At the r2SCAN level, Li2CaO2 in #62 shows a calculated band gap of 4.8 eV.

According to HSE06, CuAlI4 in #82 has a calculated band gap of 3.8 eV.

At the HSE06 level, ScAlCO in P3m1 shows a calculated band gap of 2.1 eV.

According to r2SCAN+rVV10, K3Ir4Ge4 in #217 has a calculated band gap of 0.0 eV.

At the r2SCAN+rVV10 level, CuZrTe2 in #164 shows a calculated band gap of 0.0 eV.

At the HSE06 level, KBrF6 in R-3m shows a calculated band gap of 5.0 eV.

According to r2SCAN, LiZnVO4 in #33 has a calculated band gap of 3.6 eV.

At the HSE06 level, TlCuRh2Se4 in #160 shows a calculated band gap of 0.1 eV.

At the r2SCAN level, Pt4PbP6 in #15 shows a calculated band gap of 0.0 eV.

At the HSE06 level, KNa2BaH5 in #5 shows a calculated band gap of 4.0 eV.

According to HSE06, BiHgO2Cl in #15 has a calculated band gap of 3.0 eV.

At the HSE06+D3 level, Nb6Mo3O18(SeO3)4(SeO4)2 in #8 shows a calculated band gap of 4.1 eV.

At the r2SCAN level, YbRhIn2 in #63 shows a calculated band gap of 0.0 eV.

At the HSE06 level, SrCd2Br6 in #60 shows a calculated band gap of 3.4 eV.

According to HSE06, Sr3(BO3)As in P63/mmc has a calculated band gap of 2.8 eV.

According to r2SCAN, Sr2Y2RhPd3 in #25 has a calculated band gap of 0.0 eV.

According to HSE06, KNa2BN2 in #139 has a calculated band gap of 3.1 eV.

At the HSE06 level, LiAgF6 in P-31c shows a calculated band gap of 3.6 eV.

According to r2SCAN, TbFe2Si2 in #139 (remark: 4f levels left out) has a calculated band gap of 0.0 eV.

According to HSE06, TlZnF3 in #221 has a calculated band gap of 5.1 eV.

According to r2SCAN+D4, ZnAl2Sb2I2 in #115 has a calculated band gap of 0.9 eV.

According to r2SCAN, Ca4GeSbF in #107 has a calculated band gap of 0.9 eV.

According to HSE06, Cs2PbBr6 in #14 has a calculated band gap of 2.3 eV.

According to DD-r2SCANH with spin-orbit coupling, RbAl(HPO3)2 in P-3m1 has a calculated band gap of 8.8 eV.

At the r2SCAN level, BaRe2Si2 in I4/mmm shows a calculated band gap of 0.0 eV.

At the HSE06 level, CuSe2Br in #14 shows a calculated band gap of 1.6 eV.

According to HSE06, Cs4S7 in P1 has a calculated band gap of 2.8 eV.

According to r2SCAN+rVV10, ZnIn2S4 in #82 has a calculated band gap of 2.0 eV. Experiment gives ZnIn2S4 (hexagonal, P63mc) an optical gap of 2.44 eV (powder, hydrothermal flower-like particles about 1 um across, approximate value, UV-vis diffuse reflectance).

According to HSE06, Ca2AlF7 in #12 has a calculated band gap of 9.0 eV.

At the r2SCAN level, ordered W0.75Mo0.25C in #187 shows a calculated band gap of 0.0 eV.

At the HSE06 level, CsYS2 in #166 shows a calculated band gap of 3.1 eV.

At the HSE06+D3 level, PtSbP in #61 shows a calculated band gap of 0.9 eV.